DFT results

r2SCAN meta-GGA predicts that Li2Si(11-20) surface (R-3m) (slab thickness = 8.6 Å) (remark: doubtful: it includes the strain energy of another functional's geometry) has a surface energy of 0.63 J/m2.
r2SCAN meta-GGA gives Zr2HfN3(010) surface (Immm) (slab thickness = 4.5 Å) a surface energy of 1.62 J/m2.
MACE-MPA-0+D3(BJ) (machine-learned potential) predicts that the (100) surface of PbSbS2Br (C2/m) (13.7 Å film) has a surface energy of 0.38 J/m2.
SevenNet-l3i5 (machine-learned potential) gives orthorhombic NiGe(001) surface (slab thickness = 8.8 Å) a surface energy of 0.98 J/m2.